Simulation summary

With r2SCAN+rVV10, we obtain for tetragonal AuInTe$_4$Zn$_2$ (I$\bar{4}$) a density of 6.52 g/cm³, an energy above competing phases of 33 meV/atom and a cohesive energy of 2.84 eV/atom.
With r2SCAN+rVV10, we obtain for monoclinic F$_5$Hg$_2$Te (Cm) a formation energy of -1.77 eV/atom.
Calculations on Dy₂IrAg (Fm-3m, cubic) with r²SCAN yield a volume of 21.2 Å³/atom.
Calculations on antifluorite diiridium phosphide (spin-orbit: if heavy) with the Boltzmann equation for a metal (r2SCAN, scaled by Ziman's formula, with PBEsol's spin-orbit correction) yield a phonon-limited resistivity at 77 K by Ziman's formula in r2SCAN, with any correction for spin-orbit coupling of 0.86 μΩ cm.